Simulation summary

With optB88-vdW//rev-vdW-DF2, we obtain for Ru(PF₃) on Ru(0001) with 5.9 preadsorbed P atoms per nm² (1.02 nm² surface supercell) (remark: the same calculation in rev-vdW-DF2 missed its lab check on clean surfaces; the surface itself rearranges) a formation energy relative to Ru(s), HF(g), PH₃(g) and H₂(g) of -2.79 eV. With optB88-vdW//rev-vdW-DF2, we obtain for N(CH3)2 adsorbed on Si-terminated tetragonal MoSi2(112) precovered with 14.5 Si per nm² (1.65 nm² cell) (remark: the same calculation in rev-vdW-DF2 missed its lab check on clean surfaces; the surface itself rearranges; the search may have missed a lower arrangement of the layer) an E_f [CH₄(g)/NH₃(g)/H₂(g) reference] of 0.32 eV.